| formula | symmetry | case | functional | remark | average volume per atom [Å3/atom] |
|---|---|---|---|---|---|
| CoCu<sub>3</sub>Al<sub>8</sub> | C2 | - | PET-MAD-S 1.6 (machine-learned potential) | - | 14.2 |
| In5Sn | R32 | +2% biaxial strain in the (0001) plane | SevenNet-l3i5 (machine-learned potential) | doubtful: it relaxed to a cell whose proportions differ from the given one's by over 8% | 27.9 |
| MgZnO2 | P4/mmm | -3% uniaxial strain along [100] | PET-OMat-S (machine-learned potential) | - | 9.8 |
| Pb3F5Br | Cmc21 | at 4.5 GPa | DFT-PBEsol | - | 17.3 |
| ordered In<sub>0.25</sub>Ga<sub>0.75</sub>P<sub>0.5</sub>Sb<sub>0.5</sub> | R3m | - | DFT-PBE | - | 26.8 |
| BaPbH<sub>6</sub> | R-3m | - | DFT-PBEsol | - | 13.1 |
| GeSi3O8 | Fmm2 | at 3 GPa | DFT-r2SCAN | - | 17.9 |
| Pb<sub>4</sub>Sb<sub>2</sub>S<sub>5</sub>Te<sub>2</sub> | R-3m | -2.4% uniaxial strain parallel to [1-100] | rev-vdW-DF2 | - | 27.5 |